DFT results

compound; system; functional; remark; log10 of the ZPE-corrected reverse rate constant in s⁻¹ at 125 °C; log10 of the ZPE-corrected reverse rate constant in s⁻¹ at 400 °C
AsGaIn≡As• defect near the interface of Al₂O₃ on As-ended In₀.₅Ga₀.₅As(001); 1.4 Å into the In0.5Ga0.5As from interface 2, the lower As-terminated (001) face of In0.5Ga0.5As against Al2O3, total charge 0, reaction: As-H + H′2 → As-H′ + HH′; HSE06 + transition-state theory with a kT/h prefactor; "one path at one site in one model; an end point may not be fully relaxed; more than one step, with one saddle converged; not checked against measurements"; 3.0; 7.3
an O vacancy near the interface of amorphous SiO2 on rutile SnO2(101); 1.9 Å into the rutile SnO2 from interface 1, total charge 0, reaction: the O vacancy + H2 → 2 H on its cations; r2SCAN + transition-state theory with a kT/h prefactor; "one path at one site in one model; the H2 is bound to the site; not checked against measurements"; -5.8; 2.1